First-principles data

With r2SCAN + T-matrix and Boltzmann transport, we obtain for Co in an interstitial position in 4H-SiC (4H polytype, charge +1, 2 unpaired electrons, no free-carrier scattering, 1e20 defects/cm³) (remark: this method missed its lab check on dopants that give free carriers; the defect's scattering is probably a little low; leaves out scattering by the defect's spin or reorientation) a κ_lat perpendicular to c at 300 K of 202 W/m-K and a c-axis lattice thermal conductivity κ_L at 300 K of 175 W/m-K.